Calculated properties

At the HSE06 level, MoCs2OI5 (space group I4mm, #107) (remark: not the ground state) shows a largest local spin magnetic moment μ_spin of 0.473 μB. At the HSE06 level, BaScAl (space group P4/nmm) shows a calculated energy band gap of 0.0 eV.